Al5Ge3 [#1] by LDA (remark: doubtful: it includes the strain energy of another functional's geometry) → formation energy per atom 0.11 eV atom⁻¹
Au7Co [#225] by optB86b-vdW (remark: not the ground state) → formation energy per atom 0.13 eV atom⁻¹
Ba5MgS6 [#12] by r2SCAN+D3(BJ)-ATM (remark: without LO-TO splitting) → highest-frequency Γ mode without LO–TO splitting 250 cm^-1
HfNb2C2 [#71] by HSE06 → computed energy gap 0.00 eV
Ga3Al2P2As3 [R3m] by DD-RSH-CAM+SOC → computed direct band gap 2.065 eV
Cu5Au [C2/m], on the lattice of Cu5In by r2SCAN (remark: without LO-TO splitting) → highest-frequency Γ mode without LO–TO splitting 212 cm^-1
LaPdGa [#187] by r2SCAN → volume per atom 23.0 Å^3/atom
Ca3La3AlGa2Si3 [#5] by r2SCAN+SOC → volume per atom 26.3 Å^3/atom
La4CuAl [P4/mmm] by PBEsol → bulk modulus K 34 GPa
V6C3N [#146] by OFR2 (remark: doubtful: it includes the strain energy of another functional's geometry) → formation energy per atom -0.76 eV atom⁻¹
HfMo [#227] by r2SCAN (remark: without LO-TO splitting) → highest-frequency Γ mode without LO–TO splitting 182 cm^-1
lithium oxide [#62], (001) biaxial strain, ε = +2.4% by r2SCAN+D3(BJ)-ATM → strain energy per atom 5.075 meV per atom, average in-plane normal stress (+ tensile, − compressive) 4.359 GPa
ordered Ga0.5In0.5S [#160] by PBEsol → polycrystalline shear modulus in the Voigt-Reuss-Hill approximation 24.16 GPa, VRH Young's modulus 62.04 GPa, stiffness matrix element C11 88.60 GPa, stiffness matrix element C12 38.10 GPa, stiffness matrix element C13 25.06 GPa, stiffness matrix element C33 79.54 GPa
A15 Nb3Au by r2SCAN+rVV10 → formation energy per atom -0.14 eV atom⁻¹
SnSi7 [P-4m2] by PET-OMAD-S (machine-learned potential) → volume per atom 21.6 Å^3/atom
WMoN [#129] by SevenNet-0 (machine-learned potential) → volume per atom 12.4 Å^3/atom